Simulation summary

Calculations on the (101̄0) facet of rhombohedral ZnCu₂AuY₄ in #166 (5.7 Å thick film) with r2SCAN yield a calculated bandgap energy of 0.00 eV.

Calculations on monoclinic VMn₇B₈ in #5 (near configuration) with HSE06 yield a N(E) within ~0.4 eV of E_F of 0.254 states/eV per atom, a spin polarization near the Fermi level of -13.77 %, a M_tot per cell of 36.42 Bohr magnetons and a highest spin moment of any atom of 3.044 Bohr magnetons.